Within r²SCAN, hexagonal NaLaNiCuAs2 (space group No. 187) is found to have a DOS near EF (about ±0.4 eV) of 0.500 states/eV per atom.
Within WC, cubic CuMn2O4 (space group No. 227) (spins tetrahedral) is found to have a DOS near EF (about ±0.4 eV) of 0.644 states/eV per atom, a maximum spin magnetic moment on a single atom of 2.190 Bohr magnetons and an energy difference ΔE with respect to the FM-initialised solution of 96.53 meV per Mn atom.
Within GGA-PBEsol, Mo4Al2CN (space group P-31m) is found to have a DOS near EF (about ±0.4 eV) of 0.701 states/eV per atom.
monoclinic MnFe4Pt3 (space group No. 6) (+2% biaxial strain in the (001) plane, other dimensions held) was studied in r²SCAN, where its DOS near EF (about ±0.4 eV) equals 0.690 states/eV per atom, its maximum spin magnetic moment on a single atom equals 3.944 Bohr magnetons, its energy relative to the unstrained structure equals 12.91 meV atom⁻¹ and its mean in-plane normal stress in the tension-positive convention equals 7.212 GPa.